Simulation summary

When ZrIrPt2 [P4/mmm] is calculated with GGA-PBEsol, the net moment is 0.0 μB/atom. When SrBi2O4 [C2/c] is calculated with r²SCAN+U, the net moment is 0.0 μB/atom. When SrTi4(AsO4)6 [R-3] is calculated with r²SCAN, the net moment is 0.0 μB/atom. We ran r²SCAN on Mn3Fe2Si3 [P63/mcm] and found that its net moment is 1.6 μB/atom. We ran r²SCAN on Cs2Na10Pt13Cu6Au4 [C2/m] and found that its net moment is 0.0 μB/atom. We ran r²SCAN on PbGa2O4 [Ama2] and found that its net moment is 0.0 μB/atom. We ran r²SCAN+rVV10 on TlSc3S5 [Pnma] and found that its net moment is 0.0 μB/atom. We ran r²SCAN on Na2BiCu4O8 [I4/mmm] (remark: the magnetic order is undecided) and found that its net moment is 0.1 μB/atom. We ran HSE on In15IrO24 [C2] and found that its net moment is 0.0 μB/atom. We ran GGA-PBEsol on InTa8W6Si14N35 [P-6] and found that its net moment is 0.0 μB/atom. We ran r²SCAN+U on ZnMo2O4 [P2] and found that its net moment is 0.0 μB/atom. When BaCaY2F10 [I4/mmm] is calculated with r²SCAN+rVV10, the net moment is 0.0 μB/atom. We ran r²SCAN+rVV10 on NbMoPt6 [P4/mmm] (remark: the magnetic order is undecided) and found that its net moment is 0.1 μB/atom. When CaHf3N5 [Cmcm] is calculated with r²SCAN (remark: the magnetic order is undecided), the net moment is 0.1 μB/atom. When SnTaO3 [C2] is calculated with r²SCAN, the net moment is 0.0 μB/atom. When K4Hg2PoSe [I41/amd] is calculated with r²SCAN+rVV10, the net moment is 0.0 μB/atom. We ran r²SCAN on Ni3IrAs4Se4 [P1] (remark: the magnetic order is undecided) and found that its net moment is 0.0 μB/atom. We ran r²SCAN on GdSi23O47F [P1] (remark: the magnetic order is undecided) and found that its net moment is 0.1 μB/atom. When MgZn2In4Al3SnSbN12 [P1] is calculated with r²SCAN, the net moment is 0.0 μB/atom. We ran HSE on AlHfTaO6 [P42nm] and found that its net moment is 0.0 μB/atom. When RbHfZr4O2N4 [P-6m2] is calculated with r²SCAN, the net moment is 0.0 μB/atom. When SnN2 [Pa-3] is calculated with r²SCAN, the net moment is 0.0 μB/atom. When K6Bi2O [C2/c] is calculated with r²SCAN+rVV10, the net moment is 0.0 μB/atom. We ran r²SCAN+U on Ni16MnSi7O32 [P-42m] (remark: the magnetic order is undecided) and found that its net moment is 0.1 μB/atom. We ran r²SCAN on Ba3PO2N2H [Pnma] and found that its net moment is 0.0 μB/atom. When Rb3ThSbO6 [R-3c] is calculated with r²SCAN, the net moment is 0.0 μB/atom. We ran r²SCAN on vanadium(II) oxide (VO) [Fm-3m] and found that its net moment is 0.0 μB/atom. We ran r²SCAN on In2Hf7N8 [P-6m2] and found that its net moment is 0.0 μB/atom. We ran revTPSS on Ni5B4 [P21/m] and found that its net moment is 0.0 μB/atom. When Sr6Ta5O18 [R-3] is calculated with r²SCAN, the net moment is 0.0 μB/atom. We ran r²SCAN on NaY11Zr3TcO24 [P1] (remark: the magnetic order is undecided) and found that its net moment is 0.1 μB/atom. We ran HSEsol on Ag8BiIn8Te7S7At [P1] and found that its net moment is 0.0 μB/atom.